Calculated properties

crystal & space group & theory & field gradient Vzz (Cs) [×10²¹ V/m²] & field gradient's asymmetry (Cs) & quadrupole coupling size (Cs) [MHz] & highest NQR line (Cs) [MHz] \\
\hline
CsPuCl14 & C2 & r²SCAN+rVV10 & -7.96 & 0.74 & 0.660 & 0.133 \\